| formula | symmetry | method | result |
|---|---|---|---|
| SrPbTi2O6 | Amm2 | r2SCAN | mean atoms-in-molecules (AIM) basin volume for Sr 15.7 Å^3; mean atoms-in-molecules (AIM) basin volume for Pb 19.1 Å^3; mean atoms-in-molecules (AIM) basin volume for Ti 6.9 Å^3; mean atoms-in-molecules (AIM) basin volume for O 12.5 Å^3 |
| Ca2AtBr3 | R-3m | r2SCAN+rVV10 | mean atoms-in-molecules (AIM) basin volume for Ca 14.0 Å^3; mean atoms-in-molecules (AIM) basin volume for At 56.2 Å^3; mean atoms-in-molecules (AIM) basin volume for Br 42.2 Å^3 |
| La3RuSb | Pnma | r2SCAN+rVV10 | mean atoms-in-molecules (AIM) basin volume for La 25.5 Å^3; mean atoms-in-molecules (AIM) basin volume for Ru 31.2 Å^3; mean atoms-in-molecules (AIM) basin volume for Sb 42.0 Å^3 |
| intermetallic Y4Cu2Ga5 | P2/m | r2SCAN | mean atoms-in-molecules (AIM) basin volume for Y 16.3 Å^3; mean atoms-in-molecules (AIM) basin volume for Cu 19.6 Å^3; mean atoms-in-molecules (AIM) basin volume for Ga 24.5 Å^3 |
| C14H10IN | Cc | r2SCAN+rVV10 | mean atoms-in-molecules (AIM) basin volume for C 11.1 Å^3; mean atoms-in-molecules (AIM) basin volume for H 6.7 Å^3; mean atoms-in-molecules (AIM) basin volume for N 10.8 Å^3; mean atoms-in-molecules (AIM) basin volume for I 45.0 Å^3 |
| intermetallic Zr3NiIr2Ga3 | P-62m | r2SCAN | mean atoms-in-molecules (AIM) basin volume for Zr 13.2 Å^3; mean atoms-in-molecules (AIM) basin volume for Ni 15.3 Å^3; mean atoms-in-molecules (AIM) basin volume for Ir 23.5 Å^3; mean atoms-in-molecules (AIM) basin volume for Ga 15.9 Å^3 |
| intermetallic La8Ru3Ir2 | C2/m | r2SCAN | mean atoms-in-molecules (AIM) basin volume for La 28.2 Å^3; mean atoms-in-molecules (AIM) basin volume for Ru 31.6 Å^3; mean atoms-in-molecules (AIM) basin volume for Ir 35.4 Å^3 |
| Ba3Ga(BO3)3 | R-3 | r2SCAN | mean atoms-in-molecules (AIM) basin volume for Ba 23.0 Å^3; mean atoms-in-molecules (AIM) basin volume for Ga 7.1 Å^3; mean atoms-in-molecules (AIM) basin volume for B 1.5 Å^3; mean atoms-in-molecules (AIM) basin volume for O 14.4 Å^3 |
| yttrium zinc rhodium oxide (Y2ZnRhO6) | P2_1/c | r2SCAN | mean atoms-in-molecules (AIM) basin volume for Y 12.0 Å^3; mean atoms-in-molecules (AIM) basin volume for Zn 8.2 Å^3; mean atoms-in-molecules (AIM) basin volume for Rh 10.7 Å^3; mean atoms-in-molecules (AIM) basin volume for O 11.9 Å^3 |
| scandium nickel boride (Sc3NiB7) | Cmcm | r2SCAN | mean atoms-in-molecules (AIM) basin volume for Sc 9.7 Å^3; mean atoms-in-molecules (AIM) basin volume for Ni 9.8 Å^3; mean atoms-in-molecules (AIM) basin volume for B 9.8 Å^3 |
| potassium cerium yttrium selenide (K4CeY3Se8) | R-3m | r2SCAN+rVV10 | mean atoms-in-molecules (AIM) basin volume for K 21.4 Å^3; mean atoms-in-molecules (AIM) basin volume for Ce 21.0 Å^3; mean atoms-in-molecules (AIM) basin volume for Y 15.4 Å^3; mean atoms-in-molecules (AIM) basin volume for Se 39.3 Å^3 |
| CsCeTeSe | P-3m1 | r2SCAN+rVV10 | mean atoms-in-molecules (AIM) basin volume for Cs 39.7 Å^3; mean atoms-in-molecules (AIM) basin volume for Ce 22.6 Å^3; mean atoms-in-molecules (AIM) basin volume for Te 49.2 Å^3; mean atoms-in-molecules (AIM) basin volume for Se 41.0 Å^3 |
| C14H20N2S2 | P-1 | r2SCAN+rVV10 | mean atoms-in-molecules (AIM) basin volume for C 9.4 Å^3; mean atoms-in-molecules (AIM) basin volume for H 6.4 Å^3; mean atoms-in-molecules (AIM) basin volume for N 10.5 Å^3; mean atoms-in-molecules (AIM) basin volume for S 28.4 Å^3 |
| lithium copper manganese selenide (LiCu3MnSe4) | P-43m | r2SCAN | mean atoms-in-molecules (AIM) basin volume for Li 3.8 Å^3; mean atoms-in-molecules (AIM) basin volume for Cu 14.8 Å^3; mean atoms-in-molecules (AIM) basin volume for Mn 11.6 Å^3; mean atoms-in-molecules (AIM) basin volume for Se 30.7 Å^3 |
| scandium titanium tin nitride (Sc2Ti2Sn2N) | I4/mmm | r2SCAN | mean atoms-in-molecules (AIM) basin volume for Sc 12.1 Å^3; mean atoms-in-molecules (AIM) basin volume for Ti 11.3 Å^3; mean atoms-in-molecules (AIM) basin volume for Sn 35.0 Å^3; mean atoms-in-molecules (AIM) basin volume for N 12.4 Å^3 |
| intermetallic V2CrRu | Fm-3m | r2SCAN | mean atoms-in-molecules (AIM) basin volume for V 10.1 Å^3; mean atoms-in-molecules (AIM) basin volume for Cr 12.6 Å^3; mean atoms-in-molecules (AIM) basin volume for Ru 19.6 Å^3 |
| Ba3Sc2O5I2 | I4/mmm | r2SCAN+rVV10 | mean atoms-in-molecules (AIM) basin volume for Ba 23.7 Å^3; mean atoms-in-molecules (AIM) basin volume for Sc 9.1 Å^3; mean atoms-in-molecules (AIM) basin volume for O 14.7 Å^3; mean atoms-in-molecules (AIM) basin volume for I 45.2 Å^3 |
| Li6FeBr6Cl2 | I4/mmm | r2SCAN+U | mean atoms-in-molecules (AIM) basin volume for Li 3.9 Å^3; mean atoms-in-molecules (AIM) basin volume for Fe 11.7 Å^3; mean atoms-in-molecules (AIM) basin volume for Br 35.4 Å^3; mean atoms-in-molecules (AIM) basin volume for Cl 32.8 Å^3 |
| Zn2GaAsO6 | C2/c | r2SCAN | mean atoms-in-molecules (AIM) basin volume for Zn 10.2 Å^3; mean atoms-in-molecules (AIM) basin volume for Ga 7.1 Å^3; mean atoms-in-molecules (AIM) basin volume for As 6.0 Å^3; mean atoms-in-molecules (AIM) basin volume for O 11.9 Å^3 |
| indium selenide (In3Se4) | C2/m | r2SCAN+rVV10 | mean atoms-in-molecules (AIM) basin volume for In 18.2 Å^3; mean atoms-in-molecules (AIM) basin volume for Se 31.6 Å^3 |
| lanthanum yttrium antimonide (LaY4Sb5) | Immm | r2SCAN+rVV10 | mean atoms-in-molecules (AIM) basin volume for La 23.2 Å^3; mean atoms-in-molecules (AIM) basin volume for Y 17.1 Å^3; mean atoms-in-molecules (AIM) basin volume for Sb 42.9 Å^3 |
| Co5Si | P4/mmm | r2SCAN | mean atoms-in-molecules (AIM) basin volume for Co 11.0 Å^3; mean atoms-in-molecules (AIM) basin volume for Si 9.4 Å^3 |
| strontium zirconium oxide (Sr2ZrO4) | Pbam | r2SCAN | mean atoms-in-molecules (AIM) basin volume for Sr 16.4 Å^3; mean atoms-in-molecules (AIM) basin volume for Zr 10.5 Å^3; mean atoms-in-molecules (AIM) basin volume for O 15.4 Å^3 |
| CsSi3As3 | Pbam | r2SCAN+rVV10 | mean atoms-in-molecules (AIM) basin volume for Cs 37.7 Å^3; mean atoms-in-molecules (AIM) basin volume for Si 15.7 Å^3; mean atoms-in-molecules (AIM) basin volume for As 35.5 Å^3 |